Simulation summary

Task: estimate the RPBE result for Ti diffusing along the Σ11 (113)[1-10] STGB of fcc Al (remark: the same calculation in r2SCAN missed its lab check).
Answer: ΔE_seg (reference: most stable solute site in bulk Al, negative = segregation favored) -0.05 eV